Computed values

When PbSnF4 [#20] (+1% (010) biaxial strain) is calculated with PET-OMAD-S (machine-learned potential), the volume is 18 Å³ per atom.
When V4Mn2Ni3O18 [#2] is calculated with PBE+U, the volume is 11 Å³ per atom.